Q: What does rev-vdW-DF2 give for an ordered monolayer of the thiol C10H5F17S (R-SH → RS* + ½ H2, R = 1H,1H,2H,2H-perfluorodecyl) on Ag(111) (clean surface) (2.78 molecules per nm², 1 per cell) (remark: not checked against measurements; without the metal adatoms that real thiolates bind)?
A: The monolayer formation energy per molecule from the uncoated substrate and the vapor (negative values favorable) is -1.35 eV and the grafting energy per unit area from the vapour onto the ungrafted surface (negative = favourable) is -3.8 eV/nm².

Q: What does rev-vdW-DF2 give for solid Ga(thf)Cl3 (molecular crystal, space group P21/m, 2 formula units per primitive cell) (remark: this method missed its lab check on differences between like compounds; melting and decomposition are ignored; this method overstates metal-organics' vapor pressures, on average over tenfold; this functional's sublimation energies depend on the pseudopotentials)?
A: The decimal logarithm of the saturated vapour pressure in Pa at 25 °C is -0.7, the decimal logarithm of the saturated vapour pressure in Pa at 50 °C is 0.6, the decimal logarithm of the saturated vapour pressure in Pa at 100 °C is 2.5, the decimal logarithm of the saturated vapour pressure in Pa at 150 °C is 3.9 and the temperature for a sublimation pressure of 1 Torr is 363 K.

Q: What does r2SCAN meta-GGA give for an O atom (bonded to 3 In; 3.07 Å from the defect) at an O vacancy (charge 0; the missing O was bonded to 3 In and 1 Zn; nearest metals Zn at 1.9 Å, In at 2.0 Å, In at 2.1 Å, In at 2.3 Å and In at 3.7 Å) in amorphous multicomponent oxide with In, Ga and Zn cations in a mole ratio of 4:1:1 (remark: not checked against measurements; a learned potential made the glass; it may ionize in a larger cell; with the core hole its sign may differ)?
A: The O 1s XPS binding energy shift (initial-state approximation) referenced to the mean of all O sites in the defect-free film is -0.58 eV and the initial-state ΔBE(O 1s) vs. the same atom without the defect is 0.21 eV.

Q: What does DFT (PBEsol) give for polar orthorhombic (Pca21) ZrO2 with Ti on 6.25% of the cation sites ((001) film at +3% biaxial strain, one quasi-random Zr30Ti2O64 cell, single domain, axis 1 the long one and 3 along the polarization as counted from fluorite) (remark: not checked against measurements)?
A: The stiffness coefficient C44 is 70 GPa, the stiffness coefficient C55 is 11 GPa and the stiffness coefficient C66 is 68 GPa.

Task: estimate the harmonic transition-state theory on optB88-vdW//rev-vdW-DF2 result for the reaction Rh(CH2CHCHCH2)(Cp)* + O* → Rh(Cp)* + CH2CHCHCH2O* on Rh(211) (remark: the same calculation in rev-vdW-DF2 missed its lab check on barriers; the path may rise further; a much lower path may exist; only an estimate, as no saddle converged).
Answer: lg(kf/s⁻¹) at 200 °C, site-normalised, unit coverages -6.1, lg(kf/s⁻¹) at 300 °C, site-normalised, unit coverages -2.9, lg(kf/s⁻¹) at 400 °C, site-normalised, unit coverages -0.6 and log10 of the reverse rate coefficient in s⁻¹ per surface site at 300 °C, for unit coverages of the reacting species -6.5

Task: estimate the rev-vdW-DF2 result for an adlayer of OH on Si-terminated TaSi2(10-12) (1.53 nm² cell) (remark: not checked against measurements; the surface itself rearranges).
Answer: average formation energy per adsorbate at a coverage of 3.9 nm⁻², relative to gas-phase H2O and H2 -1.11 eV, average formation energy per adsorbate at a coverage of 5.9 nm⁻², relative to gas-phase H2O and H2 -1.11 eV, average formation energy per adsorbate at a coverage of 7.9 nm⁻², relative to gas-phase H2O and H2 -1.08 eV, average formation energy per adsorbate at a coverage of 9.8 nm⁻², relative to gas-phase H2O and H2 -1.04 eV and average formation energy per adsorbate at a coverage of 11.8 nm⁻², relative to gas-phase H2O and H2 -1.03 eV

Q: What does optB88-vdW//r²SCAN+rVV10 give for the reaction O-H* + SiMe3(NMe2) → O-SiMe3* + HNMe2 (SiMe3(NMe2) = (dimethylamino)trimethylsilane) on methylated amorphous SiO2 (a model of SiOCH), with 2.8 Si-CH3 and 1.4 OH per nm² (1.45 nm² cell) (remark: r2SCAN+rVV10 missed its lab check on barriers; one patch of a glass that a learned potential made; the slab may have a lower form)?
A: The activation energy Ea referenced to the adsorbed state is 0.49 eV and the transition-state energy referenced to the reactants at infinite separation is -0.49 eV.

Q: What does optB88-vdW//rev-vdW-DF2 give for AlH(CH3)2F dissociation into AlH(CH3)F and CH3 on the Al-terminated (110) surface of γ-TiAl (remark: the same calculation in rev-vdW-DF2 missed its lab check; further bonds break past the saddle)?
A: The Ea from the adsorbed reactant is 0.33 eV.

Q: What does r²SCAN+rVV10 give for a C atom (bonded to 3 H and N; C-N 1.46 Å; one of 4 alike) of intact adsorbed ZrCp(NMe2)3 on O(2×2)/Ru(0001) surface with hcp-site O at 1/4 ML coverage (coverage 0.99 per nm²)?
A: The minimum bond distance r_min(C–H) is 1.09 angstrom, the longest C–H bond length is 1.10 angstrom and the vertical distance above the highest heavy atom of the adsorbate-free surface is 2.6 angstrom.

Q: What does RPBE on r²SCAN geometries give for dissolved Au in nickel monoaluminide (NiAl) [#221] (rich limits set by the pure elements or spontaneous vacancies, ignoring other compounds) (remark: the same calculation in r2SCAN missed its lab check)?
A: The equilibrium activation energy Q for diffusion via Al vacancies in the Ni-rich limit, measured from its lowest-energy site is 2.73 eV and the equilibrium activation energy for diffusion by the Al vacancy mechanism, relative to its most stable site (Al-rich limit) is 4.85 eV.

Task: estimate the LAK on r²SCAN geometries result for an In atom (neighbours O at 2.08, 2.09, 2.12, 2.14 and 2.19 Å; nearest metal Zn at 3.08 Å; 6.31 Å from the defect) at an O vacancy (charge +1; the missing O was bonded to 1 Ga and 2 Zn; nearest metals Ga at 1.8 Å, Zn at 1.9 Å, Zn at 2.2 Å, Zn at 3.2 Å and Zn at 3.5 Å) in amorphous InGaZnO4 of low density (5.53 g/cm³) (remark: not checked against measurements; a learned potential made the glass; the isotropic part lacks core polarization; this form is never the stable one in HSE06).
Answer: isotropic part of the ¹¹⁵In hyperfine tensor 69.2 MHz, principal value of A(¹¹⁵In) with the smallest magnitude 65.5 MHz, intermediate-magnitude principal value of the ¹¹⁵In hyperfine tensor 65.9 MHz and principal value of A(¹¹⁵In) with the largest magnitude 76.2 MHz

Q: What does r²SCAN+rVV10 give for N2O adsorbed on a free monolayer of h-BN (coverage 0.74 per nm², intact)?
A: The net Bader charge of the adsorbate is -0.01 e and the vacuum-level change caused by the adsorbate is -0.01 eV.

Task: estimate the DFT-LDA result for polar orthorhombic (Pca21) ZrO2 with Ti on 3.12% of the cation sites (stress-free, one quasi-random Zr31TiO64 cell) (remark: not checked against measurements).
Answer: VRH bulk modulus 220 GPa and Hill average of the shear modulus, μH 109 GPa

Q: What does r2SCAN meta-GGA give for H trapped at a vacancy in copper (Cu) [#225] (remark: not checked against measurements)?
A: The base-10 logarithm of the number of vacancies per host atom needed to bind half of the hydrogen atoms at 100 °C is -4.7, the base-10 logarithm of the number of vacancies per host atom needed to bind half of the hydrogen atoms at 400 °C is -2.9 and the base-10 logarithm of the number of vacancies per host atom needed to bind half of the hydrogen atoms at 800 °C is -2.1.

Q: What does rev-vdW-DF2 give for the dissociation of Mo(cyclo[CCHCHCHCH])* into Mo* and cyclo[CCHCHCHCH]* on the Si-terminated Mo3Si(110) surface (remark: a much lower path may exist)?
A: The Mo-C bond length in the transition state (breaking bond) is 2.82 angstrom, the ν‡ (magnitude of the imaginary frequency, fixed slab) is 123 1/cm, the Bader charge on the adsorbate in the transition state (net) is -0.77 e and the zero-point energy correction to the forward activation energy is -0.07 eV.

Task: estimate the LAK on r²SCAN geometries result for an O atom (bonded to 3 In at 2.02 to 2.17 Å) in In2O3 in the amorphous state (defect-free, quenched sample 2) (remark: such values missed their lab check; a learned potential made the glass; the sign means little, as η is near 1).
Answer: ¹⁷O NMR quadrupolar coupling parameter C_Q -3.86 MHz

Task: estimate the ωB97M-V//ωB97X-D3(BJ) result for the gas-phase ion-pair formation e⁻ + PhNMe2 → Ph⁺ + NMe2⁻ + e⁻ (parent molecule: N,N-dimethylaniline) (remark: not checked against measurements).
Answer: reaction threshold energy from thermochemistry at 0 K 11.62 eV

Q: What does LDA on PBEsol geometries give for randomly placed S atoms on N sites in hafnium(III) nitride (HfN) [#225] (12.0 per 100 lattice sites, or 24% of the N sites)?
A: The g(EF), electronic density of states per atom at the Fermi level is 0.34 states/(eV atom).

Task: estimate the r²SCAN+rVV10 result for TaCl5 adsorbed on bare monoclinic HfO2(-111) (coverage 0.76 per nm², intact).
Answer: net Bader charge of the adsorbate -0.25 e and vacuum-level change caused by the adsorbate 0.74 eV

Q: What does r²SCAN-D4//ωB97X-D3(BJ) give for the gas-phase dissociation GeCl2(OMe2) → GeCl2 + Me2O (remark: not checked against measurements)?
A: The BDE(0 K) is 0.68 eV.

Task: estimate the ωB97M-V//ωB97X-D3(BJ) result for the gas-phase dissociative ionization e⁻ + PCl2(OEt) → PCl(OEt)⁺ + Cl + 2 e⁻ (remark: not checked against measurements).
Answer: reaction threshold energy from thermochemistry at 0 K 10.88 eV

Task: estimate the HSE06 on r²SCAN geometries result for an O atom (bonded to 3 In and 1 Ga; 2.91 Å from the defect) at an O vacancy holding one H (charge +1; as H on metal; the missing O was bonded to 1 In and 2 Ga; nearest metals Ga at 1.8 Å, Ga at 2.2 Å, In at 2.3 Å, In at 3.2 Å and Ga at 3.2 Å) in amorphous indium-gallium oxide (3:1 In:Ga) (remark: such values missed their lab check; a learned potential made the glass).
Answer: ¹⁷O NMR quadrupolar coupling parameter C_Q -1.88 MHz

Task: estimate the r²SCAN+rVV10 result for MeOH adsorbed on β-Si3N4(0001) with 6.0 NH2 and 6.0 NH per nm² (coverage 0.67 per nm², intact).
Answer: shortest O-H···N hydrogen bond length, from adsorbate H to acceptor N 1.84 angstrom, largest adsorption-induced change in O-H bond length 0.028 angstrom, largest adsorption-induced change in C-O bond length -0.006 angstrom and largest adsorption-induced change in C-H bond length 0.002 angstrom

Q: What does ωB97X-D3(BJ) give for gaseous PtF4⁻ (doublet, anion of: platinum tetrafluoride)?
A: The distance from the platinum centre to a ligand fluorine atom is 1.905 angstrom, the θ_min(F–Pt–F) is 90 ° and the maximum bond angle θ(F-Pt-F) is 180 °.